Simulation summary

Task: estimate the r2SCAN result for a Ga atom (bonded to 4 O; 3.85 Å from the defect) at an O vacancy (charge 0; the missing O was bonded to 1 In, 2 Ga and 1 Zn; nearest metals Ga at 1.5 Å, Ga at 1.7 Å, Zn at 2.2 Å, In at 2.4 Å and Ga at 3.5 Å) in amorphous InGaZnO4 (remark: such values missed their lab check; a learned potential made the glass).
Answer: quadrupole coupling C_Q of ⁷¹Ga 27.9 MHz and field-gradient asymmetry η 0.38